Computed values

When tetragonal Cu2Te2O5Br2 (P-4, tetragonal) is calculated with r2SCAN+U, the average QTAIM charge of Cu is 1.14 e, the average QTAIM charge of Te is 2.39 e, the average QTAIM charge of Br is -0.54 e and the average QTAIM charge of O is -1.20 e.
When cubic YSn3 is calculated with DFT-r2SCAN, the average QTAIM charge of Y is 1.57 e and the average QTAIM charge of Sn is -0.52 e.